With harmonic transition-state theory on optB88-vdW//rev-vdW-DF2, we obtain for the reaction AlH2I* → AlHI* + H* on Al-terminated γ-TiAl(110) (remark: the same calculation in rev-vdW-DF2 missed its lab check on barriers; a bond is so stretched that an adsorbate may be little more than its pieces) a log10 kf(200 °C) in s⁻¹ of 11.3, a log10 kf(300 °C) in s⁻¹ of 11.6 and a log10 kf(400 °C) in s⁻¹ of 11.8.
With harmonic transition-state theory on RPBE//rev-vdW-DF2, we obtain for hydrogen transfer from adsorbed NH2N to the N-terminated ε-TaN(10-11) surface to form adsorbed NHN a log10 kf(200 °C) in s⁻¹ of 3.0, a log10 kf(300 °C) in s⁻¹ of 4.7, a log10 kf(400 °C) in s⁻¹ of 5.9 and a log10(k_rev/s⁻¹) at 300 °C, per site at unit coverages of -3.9.
Calculations on the reaction Ti(N(CH3)2)2(Cp)* → Ti(N(CH3)2)(Cp)* + N(CH3)2* on Si-terminated C54-TiSi2(111) with harmonic transition-state theory on rev-vdW-DF2 (remark: this method missed its lab check on barriers) yield a log10 kf(200 °C) in s⁻¹ of 10.6, a log10 kf(300 °C) in s⁻¹ of 11.1, a log10 kf(400 °C) in s⁻¹ of 11.5 and a log10(k_rev/s⁻¹) at 300 °C, per site at unit coverages of 5.0.
With harmonic transition-state theory on RPBE//rev-vdW-DF2, we obtain for the dissociation step *Mo(CO)(NO) → *Mo(NO) + *CO on the (111) facet of Mo a log10 kf(200 °C) in s⁻¹ of 6.8, a log10 kf(300 °C) in s⁻¹ of 7.8, a log10 kf(400 °C) in s⁻¹ of 8.6 and a log10(k_rev/s⁻¹) at 300 °C, per site at unit coverages of 8.9.